DFT results

According to DFT (r2SCAN), Li2MnAgP2 in P4/nmm, tetragonal has a density of 3.88 g/cm³, an energy above competing phases of 112 meV/atom, a cohesive energy of 3.14 eV/atom and a states at Fermi level of 0.32 per eV per atom. According to r2SCAN+rVV10, GeH4 in C2/c, monoclinic has a density of 2.81 g/cm³, an energy above competing phases of 246 meV/atom and a cohesive energy of 2.44 eV/atom. According to DFT (r2SCAN), Cs2AuClF8 in Immm, orthorhombic has a density of 4.74 g/cm³, an energy above competing phases of 6 meV/atom and a cohesive energy of 2.85 eV/atom. According to r2SCAN+U, RbFe4Nb3O12 in P1, triclinic has a density of 4.94 g/cm³. At the r2SCAN+rVV10 level, Cr2SbAsO6 in R3, rhombohedral shows a density of 4.85 g/cm³, an energy above competing phases of 11 meV/atom and a cohesive energy of 4.98 eV/atom. According to DFT (r2SCAN), Ca5Bi3Br in P63/mcm has a density of 5.52 g/cm³, an energy above competing phases of -52 meV/atom and a cohesive energy of 3.37 eV/atom. At the DFT (r2SCAN) level, D022 Pd3In shows a density of 11.27 g/cm³, an energy above competing phases of 6 meV/atom, a cohesive energy of 4.17 eV/atom and a states at Fermi level of 0.34 per eV per atom. According to DFT (r2SCAN), Li2Si4O9 in C2, monoclinic has a density of 2.16 g/cm³ and a cohesive energy of 6.01 eV/atom. At the DFT (r2SCAN) level, rutile TiO2 shows a density of 4.25 g/cm³, an energy above competing phases of 14 meV/atom and a cohesive energy of 6.77 eV/atom. In the lab, it shows a density of 4.2 g/cm³ (rutile, 293 K) and a cohesive energy of 6.5805 eV per atom (rutile, 0 K). At the DFT (r2SCAN) level, Sr2Sb in I4/mmm, tetragonal shows a density of 4.35 g/cm³, an energy above competing phases of 30 meV/atom, a cohesive energy of 3.10 eV/atom and a states at Fermi level of 0.28 per eV per atom. At the DFT (PBE) level, Lu2Sc2Hf3O12 in P1, triclinic shows a density of 8.32 g/cm³, an energy above competing phases of 15 meV/atom and a cohesive energy of 7.35 eV/atom. According to DFT (r2SCAN), SrFeOS in I212121 has a density of 4.28 g/cm³ and a cohesive energy of 4.73 eV/atom. At the DFT (PBE) level, TaOsGe in F-43m, cubic shows a density of 13.37 g/cm³, an energy above competing phases of 118 meV/atom, a cohesive energy of 6.85 eV/atom and a states at Fermi level of 1.31 per eV per atom. According to DFT (r2SCAN), double perovskite Ba2GdNbO6 in I4/m, tetragonal has a density of 6.71 g/cm³, an energy above competing phases of -56 meV/atom and a cohesive energy of 6.50 eV/atom. At the DFT (r2SCAN) level, Mg3Ni2H12 in P-4m2 shows a density of 2.66 g/cm³, an energy above competing phases of 79 meV/atom, a cohesive energy of 2.61 eV/atom and a states at Fermi level of 0.20 per eV per atom. At the DFT (r2SCAN) level, CoIr3Be3 in R-3, rhombohedral shows a density of 14.35 g/cm³, an energy above competing phases of 67 meV/atom, a cohesive energy of 5.79 eV/atom and a states at Fermi level of 0.46 per eV per atom. At the r2SCAN+rVV10 level, BaPtCl6 in P-1, triclinic (non-spin-polarized) shows a density of 4.27 g/cm³ and a cohesive energy of 3.57 eV/atom. According to DFT (r2SCAN), BaIr2P2 in P4/nmm, tetragonal has a density of 9.68 g/cm³, a cohesive energy of 5.39 eV/atom and a states at Fermi level of 0.54 per eV per atom. According to DFT (r2SCAN), YBS3 in R-3c, rhombohedral has a density of 2.95 g/cm³, an energy above competing phases of 70 meV/atom and a cohesive energy of 5.22 eV/atom. At the DFT (r2SCAN) level, CaCu4As2 in R-3m, rhombohedral shows a density of 6.65 g/cm³, an energy above competing phases of 15 meV/atom, a cohesive energy of 3.75 eV/atom and a states at Fermi level of 0.19 per eV per atom. According to DFT (r2SCAN), CsPrPt2 in R-3m, rhombohedral has a density of 8.61 g/cm³ and an energy above competing phases of 320 meV/atom. According to DFT (PBE), BaMgSn in P4/nmm, tetragonal has a density of 4.63 g/cm³, an energy above competing phases of -110 meV/atom, a cohesive energy of 2.78 eV/atom and a states at Fermi level of 0.12 per eV per atom. At the r2SCAN+rVV10 level, Ag3AsS3 in R3c shows a density of 5.62 g/cm³, an energy above competing phases of -3 meV/atom and a cohesive energy of 3.27 eV/atom. In the lab, Ag3AsS3 (R3c) shows a density of 5.55 g/cm³ (proustite, given as specific gravity). At the DFT (r2SCAN) level, Rb3CuAg2Sb2 in C2/m, monoclinic shows a density of 4.89 g/cm³, an energy above competing phases of 33 meV/atom and a cohesive energy of 2.49 eV/atom. According to r2SCAN+U+rVV10, Mn2OCl2 in I4/mmm has a density of 3.53 g/cm³ and an energy above competing phases of 130 meV/atom. At the DFT (r2SCAN) level, LiEu2CuSb2 in P-6m2 shows a density of 6.75 g/cm³, an energy above competing phases of 23 meV/atom, a cohesive energy of 3.44 eV/atom and a states at Fermi level of 0.15 per eV per atom. At the DFT (r2SCAN) level, foordite (SnNb2O6) shows a density of 5.67 g/cm³, an energy above competing phases of -29 meV/atom and a cohesive energy of 6.27 eV/atom. At the DFT (r2SCAN) level, CrNiAs in P-62m (no spin) shows a density of 8.41 g/cm³, a cohesive energy of 3.67 eV/atom and a states at Fermi level of 1.10 per eV per atom. At the DFT (r2SCAN) level, La2Co2GeSi in P4mm, tetragonal shows a density of 6.71 g/cm³, an energy above competing phases of 56 meV/atom, a cohesive energy of 4.92 eV/atom and a states at Fermi level of 0.37 per eV per atom. According to DFT (r2SCAN), Ba2CaPuO6 in P21/c, monoclinic has a density of 6.75 g/cm³, an energy above competing phases of -45 meV/atom and a cohesive energy of 5.77 eV/atom. At the DFT (r2SCAN) level, LiBPO4F in Cc, monoclinic shows a density of 2.48 g/cm³, an energy above competing phases of 30 meV/atom and a cohesive energy of 5.52 eV/atom. At the r2SCAN+U level, KCrCl3 in Ibam, orthorhombic shows a density of 2.67 g/cm³ and an energy above competing phases of 10 meV/atom.